{"compound": "Sn4Hg2SeS2Te3", "space_group": "Pm", "method": "DFT-PBEsol", "median optical transition energy [eV]": 1.800, "mixing energy relative to Sn4Hg2S3Te3 and Sn4Hg2Se3Te3 in the Pm structure [meV/atom]": 3.498}
{"compound": "rhombohedral BaSr2Cu", "space_group": "R3m, no. 160", "system": "neutral Sr_Ba center, 28-atom supercell, elemental reference states", "method": "DFT-r2SCAN", "E_f [eV]": 0.00}
{"compound": "orthorhombic B2NP(110)", "space_group": "Pmc2_1, no. 26", "system": "thickness t = 5.0 Å", "method": "SCAN", "VBM depth below vacuum [eV]": 5.66}
{"compound": "rock-salt cadmium selenide", "system": "Ni_Cd center, substituted fraction x = 1/16", "method": "DFT-PBEsol", "substitution energy E_sub [eV]": 1.10}
{"compound": "Ga2Al5N7", "space_group": "C2/m", "system": "C substituting for N (next to 4 Al and 2 Ga), 1 in 21", "method": "SCAN+rVV10", "net spin magnetic moment per cell [Bohr magnetons]": 1, "max. atomic spin moment m_s [Bohr magnetons]": 0.252}
{"compound": "Zr3V2C5", "space_group": "R-3m", "system": "Hf substituting for Zr (site 2 of 2), 1 in 12", "method": "r2SCAN+SOC", "remark": "doubtful: it includes the strain energy of another functional's geometry", "substitution energy E_sub [eV]": -0.34}
{"compound": "hexagonal La3MnGaS7", "space_group": "P6_3, no. 173", "system": "neutral H_i center, cell size N_atoms = 24", "method": "MGGAC", "remark": "not the ground state", "net spin magnetic moment per cell [Bohr magnetons]": 8.998, "max. atomic spin moment m_s [Bohr magnetons]": 4.275}
{"compound": "LaCuIn2", "system": "(001) film, about 11 Å thick (on the ordered crystal's own axes)", "method": "DFT-HSE06", "density of states N(E) averaged over approximately E_F ± 0.2 eV [states/eV per atom]": 0.545}